DFT results

r2SCAN+rVV10//rev-vdW-DF2 gives the reaction CH3C(O)2CHC(CH3)O* + O* → CH3C(O)2CHC(CH2)O* + OH* on the Ru(10-11) surface (remark: the same calculation in rev-vdW-DF2 missed its lab check; the barrier may be too low, as DFT didn't follow the whole path) an activation barrier from reactants adsorbed at infinite separation of 1.22 eV.